First-principles data

Compound  Symmetry  Case  Theory  Remark  Electron effective mass [mₑ]  experiment
TiZrPb2O6  R3m, no. 160  -  DFT (PBEsol)  -  1.19  -
Al2PSb  R3m, no. 160  -  r2SCAN meta-GGA  doubtful  0.35  -
15R-SiC  -  -  DFT (PBEsol)  -  0.35  electron mass = 1 m_e (15R)
3C-GeC  -  -2.25% biaxial strain in the (110) plane  WC  -  0.32  -
Cu2O  Pn-3m, no. 224  +3% shear strain between [001] and [110]  DFT (PBE)  -  0.94  unstrained Cu2O (Pn-3m): electron mass = 0.98 m_e
Sb2S3  -  nanosheet, +1.6% biaxial strain in its plane  DFT (PBE)  -  0.22  -
Cs6OI4  R-3c, no. 167  -  DFT (PBE)  -  0.36  -
GaBiO3  C2/m, no. 12  -  DFT (PBE)  -  0.55  -
ZnCdMgTe3  P3m1, no. 156  -  WC  -  0.09  -
RbNaH2  P4/mmm  -  PBE+SOC  -  0.46  -
SnO  Pmn2_1, no. 31  -3% biaxial strain in the (010) plane  LAK  -  0.32  -
K2PO3F  Pnma, no. 62  -  DFT (PBEsol)  -  0.52  -
In2GeSiO7  Cm, no. 8  -  r2SCAN meta-GGA  -  0.32  -
CdPbI4  R-3m, no. 166  -  DFT-LDA  -  0.40  -
AlGa3P4  Cm, no. 8  +1.5% biaxial strain in the (001) plane  DFT (PBE)  -  0.18  -
Al3PAs2  Imm2, no. 44  +2% uniaxial strain along [010]  DFT (PBEsol)  -  0.32  -
NbPb2ScO6  Pmm2, no. 25  -1% biaxial strain in the (010) plane  mBJ  doubtful  1.21  -
Bi3LaO8  Cm, no. 8  +4.5% biaxial strain in the (100) plane, other dimensions held  r2SCAN meta-GGA  -  1.79  -
YLaO3  P3m1, no. 156  -  DFT (PBE)  -  1.03  -
KH2PO3S  Cm  -  DFT (PBEsol)  -  0.45  -
Ti3HfO8  P2/m, no. 10  -  SCAN  doubtful  0.92  -
AgKCsSbCl6  F-43m, no. 216  -  optB88-vdW  -  0.35  -
SnHfPb2O6  P4/mmm, no. 123  at 10 GPa  revTPSS  -  0.26  -
Al3As2Sb  Cm, no. 8  -  GLLB-SC  doubtful  0.34  -
anatase HfO2  I4_1/amd, no. 141  +0.5% biaxial strain in the (001) plane  r2SCAN meta-GGA  -  0.61  -
GeBi2Sb2Te7  P3m1, no. 156  -  GLLB-SC  -  0.14  -
AlGaAsSb  P3m1, no. 156  -2% biaxial strain in the (0001) plane  PBE+D4  doubtful  0.30  -
Ba4P2FCl  C2/m, no. 12  -  DFT (PBEsol)  doubtful  0.45  -
Pb6SSe2Te3  C2, no. 5  -  GLLB-SC  doubtful  0.18  -
TaLi5O5  C2/m, no. 12  -1.6% uniaxial strain along [100]  rSCAN  -  0.95  -
PbSi2C3  Imm2  +2.4% uniaxial strain along [010]  DFT (PBEsol)  -  0.24  -
Ti2ScKO6  P4/mmm, no. 123  -  DFT (PBEsol)  -  0.65  -